amorphous Zr71Au19Cu10 by r²SCAN (remark: a learned potential made the glass) => harmonic cV at 100 K 0.173 kJ/(kg K), harmonic cV at 150 K 0.201 kJ/(kg K), harmonic cV at 200 K 0.213 kJ/(kg K), harmonic cV at 250 K 0.218 kJ/(kg K), harmonic cV at 300 K 0.222 kJ/(kg K), harmonic cV at 400 K 0.225 kJ/(kg K)
amorphous Zr0.45Hf0.34Y0.21O1.68N0.15 by r2SCAN+rVV10 (remark: a learned potential made the glass) => harmonic cV at 100 K 0.149 kJ/(kg K), harmonic cV at 150 K 0.227 kJ/(kg K), harmonic cV at 200 K 0.287 kJ/(kg K), harmonic cV at 250 K 0.331 kJ/(kg K), harmonic cV at 300 K 0.363 kJ/(kg K), harmonic cV at 400 K 0.402 kJ/(kg K)
amorphous La2O3-Nb2O5 (molar ratio 58:42) by r2SCAN+rVV10 (remark: a learned potential made the glass) => harmonic cV at 100 K 0.182 kJ/(kg K), harmonic cV at 150 K 0.259 kJ/(kg K), harmonic cV at 200 K 0.315 kJ/(kg K), harmonic cV at 250 K 0.355 kJ/(kg K), harmonic cV at 300 K 0.383 kJ/(kg K), harmonic cV at 400 K 0.419 kJ/(kg K)
amorphous Zn66Ga17Ge17 oxide by r2SCAN+rVV10 (remark: a learned potential made the glass) => harmonic cV at 100 K 0.230 kJ/(kg K), harmonic cV at 150 K 0.327 kJ/(kg K), harmonic cV at 200 K 0.401 kJ/(kg K), harmonic cV at 250 K 0.456 kJ/(kg K), harmonic cV at 300 K 0.496 kJ/(kg K), harmonic cV at 400 K 0.548 kJ/(kg K)